* TiSi (Pnma, No. 62), Au interstitial (Au_i): RPBE on r2SCAN geometries (remark: not checked against measurements; it pushes an atom of Si off its site) dissolution energy of Au, referenced to bulk Au 4.05 eV
* hydroxylated (0001) surface of hexagonal La2O3 with 10.0 OH groups per square nanometer, band of the bend of OH bonded to three La (the highest in wavenumber of 4 such; one mode per cell) at the reacting site before the step O-H* + HfCl4 → O-HfCl3* + HCl, simulation cell of 1.2 nm²: GGA-PBEsol (remark: not checked against measurements; one of several forms of this termination; rough, from few k-points) total in-plane IR intensity per cell (both components added) 95 km/mol
* Au (Fm-3m, No. 225), vacancy-mediated migration of Bi, substituting for Au, as a complex with a vacant Au site: r²SCAN (remark: this method missed its lab check on differences between solutes) Ea for diffusion, equilibrium cv 0.67 eV, activation energy of diffusion at a fixed vacancy concentration 0.24 eV
* the reaction SiClI3* → SiClI2* + I* on Si-terminated HfSi(210) (axes b < c < a): harmonic transition-state theory on rev-vdW-DF2 (remark: this method missed its lab check on barriers; an adsorbate has partly split; a pose with a barely broken bond is lower; it probably has a faster way to split) 200 °C forward rate constant, log10(k/s⁻¹) 11.9, 300 °C forward rate constant, log10(k/s⁻¹) 12.0, 400 °C forward rate constant, log10(k/s⁻¹) 12.1
* initially clean anatase TiO2(001) after substitution of 7.0 O atoms per nm², each by 2 F, reaction O(surface) + 2 HF(g) → 2 F(surface) + H2O(g), cell area 1.28 nm²: r2SCAN+rVV10 (remark: not checked against measurements; the starting surface has a lower form) integral reaction energy at this coverage, averaged from zero coverage -1.94 eV, mean energy of reaction for raising the coverage from 5.5 per nm² to this value -1.49 eV
* reactant complex of the gas-phase ligand exchange Co(tmeda)Cl2 + Zn(C2H5)2 → Co(tmeda)(C2H5)Cl + Zn(C2H5)Cl, quartet; tmeda: tetramethylethylenediamine: PW6B95-D3(BJ)//ωB97X-D3(BJ) (remark: not checked against measurements) ΔH(298 K) relative to separated reactants -50.4 kJ mol⁻¹
* HfO2/SiO2/Si(001), O atom (bonded to 1 Si at 1.60 Å and 1 Hf at 2.04 Å with an angle of 124°; 2.7 Å from the defect's centre; 0.5 Å into the amorphous SiO2 from the SiO2/HfO2 interface nearest the channel's upper face) at interstitial O (charge -2; 3.1 Å into the amorphous SiO2 from the SiO2/HfO2 interface nearest the channel's upper face) in a stack: r2SCAN ΔSCF on HSE06 geometries (remark: atoms' shifts narrowly missed their lab check; one small model of the interface; includes a wider rearrangement of the stack; atoms move off their sites) O 1s binding energy shift with respect to the average peak position within the amorphous SiO2 on top of the channel without the defect -2.00 eV
* rutile TiO2 supercell (8 formula units) containing 1 oxygen vacancy and 2 Ga substituting for Ti, lowest-energy configuration found, (110) film epitaxially strained to SnO2, space group P1, axes of the ideal rutile cell with a ≤ b: r2SCAN+rVV10 (remark: not checked against measurements; for one orientation of the dopants; the film keeps a shear from its dopants' order) length of lattice vector a 4.543 angstrom, cell length b 4.584 angstrom, unit-cell edge length c 3.201 angstrom
* a-InGaZnO (In:Ga:Zn = 2:1:3), O atom (bonded to 4 Zn; 3.55 Å from the defect) at an O vacancy (charge 0; the missing O was bonded to 3 In and 1 Zn; nearest metals In at 2.2 Å, In at 2.3 Å, Zn at 2.4 Å, Zn at 3.2 Å and Zn at 3.2 Å): HSE06 on r2SCAN geometries (remark: such values missed their lab check; a learned potential made the glass; it may ionize in a larger cell; includes a lasting rearrangement of the glass) ¹⁷O NMR quadrupolar coupling parameter C_Q 1.83 MHz
* α-cristobalite SiO2(101) surface with 4.9 single silanol groups per nm², band of the O-H stretch of hydrogen-bonded OH bonded to Si (the lower in wavenumber of 2 such; one mode per cell) at the reacting site after the step Hf-O-H* + GaMe3 → Hf-O-GaMe2* + CH4 (earlier: HfCl4 binds at O-H and loses Cl as HCl, then H2O replaces the grafted group's Cl with OH, releasing HCl (three times)), simulation cell of 1.6 nm²: rev-vdW-DF2 (remark: not checked against measurements; the product may have lower forms) IIR per cell (E ⊥ surface) 400 km/mol
* hydroxylated monoclinic-phase HfO2 (-111) bearing 2.3/nm² terminal OH and 2.3/nm² bridging OH, ordered monolayer of the aminosilane C22H49NSi (O-H* + R-SiMe2(NMe2) → O-SiMe2R* + HNMe2, R = octadecyl), 2.29 molecules/nm², 1 per cell: rev-vdW-DF2 N_gauche in the tails 0 per cell, mean number of surface anchoring bonds 1 per molecule, bond length between the molecule's anchoring Si atom and the substrate O 1.66 angstrom
* CrF3(01-12) at its fivefold site, reaction CrCl2* + F* + HCl(g) → CrCl3* + HF(g) at a top Cr atom (originally bonded to 5 F), 1.27 nm² cell: rev-vdW-DF2//r2SCAN+rVV10 (remark: not checked against measurements; a state may be metastable; its electronic state is in doubt) ΔE_rxn for the ligand-uptake step 0.53 eV